{"formula": "amorphous InGaZnO4 of low density (5.53 g/cm³)", "case": "O atom (bonded to 2 In and 1 Ga; 2.61 Å from the defect) at interstitial H (charge -1; as H on metal; nearest metals Zn at 1.8 Å, In at 1.9 Å, Zn at 2.5 Å, Ga at 2.8 Å and In at 3.1 Å)", "xc": "LAK on r2SCAN geometries", "remark": "such values missed their lab check; a learned potential made the glass; usually not the lowest form at this charge", "quadrupole coupling C_Q of ¹⁷O [MHz]": 3.17}